DFT results

When antifluorite Li2Se(111) (terminated by Li over Se, from the bulk band edges) is calculated with r2SCAN, the E_vac − E_VBM is 4.71 eV.
We ran r2SCAN on YbB6(110) [Pm-3m] (terminated by a half-occupied layer of YbB2 over 2 B) and found that its γ_surf is 2.23 J m⁻².
When Ta2PdSe2S4 [C2/m] is calculated with r2SCAN+rVV10, the calculated E_g is 0.00 eV.
We ran r2SCAN on the (010) surface of Cr2P5O16 [P2/c] (ending in 2 P over 4 O) and found that its out-of-plane displacement of outer phosphorus atoms (positive away from the slab centre) is -1.13 Å.
We ran r2SCAN with HSE06 band edges on Bi on Ge's site in Bi2GeO5 [Cmc21] (in the growth that favours it most) and found that its defect formation energy of the +1 charge state for E_F at the valence band edge is 0.73 eV, its defect formation energy of the 0 charge state for E_F at the valence band edge is 1.62 eV and its defect formation energy of the -1 charge state for E_F at the valence band edge is 2.87 eV.
We ran r2SCAN with HSE06 band edges on antimony-site tin in Ti2FePtSb2 [I-42d] and found that its no. of unpaired e⁻ (charge 0) is 1 and its no. of unpaired e⁻ (charge -1) is 0.00.
When a neutral Ti vacancy in TiAl3 [I4/mmm] (site 4e at 0 0 0.06, Ti-rich) is calculated with r2SCAN, the formation energy E_f is 2.35 eV.
When Ca vacancy in Ca2NF [Fd-3m] (in the growth that favours it most) is calculated with r2SCAN with HSE06 band edges, the defect formation energy E^f for a mid-gap Fermi level is 3.02 eV.
We ran CCSD(T) embedded in RPA+ on interstitial gallium diffusion in 3C-SiC (q = +3) (remark: The region's orbitals weren't clearly set apart from the rest in both structures, so the two regions may not be alike; this method missed its lab check) and found that its ΔE_m for three-dimensional migration is 2.71 eV.
When Ge-I(100) (terminated by Ge over Ge, from the bulk band edges) is calculated with r2SCAN, the E_vac − E_VBM is 4.58 eV. Experiment gives Ge (Fd-3m) an ionisation energy of 4.8 eV (photoelectric threshold).
When a bromine monovacancy in Y3O4Br [Cmcm] is calculated with r2SCAN with HSE06 band edges, the emission linewidth at 300 K for hole capture by the 0 charge state is 0.52 eV.
When RbAuO(101) [I4/mmm] (terminated by a half-occupied layer of Rb over O, from the bulk band edges) is calculated with r2SCAN, the CBM depth below vacuum is 0.94 eV.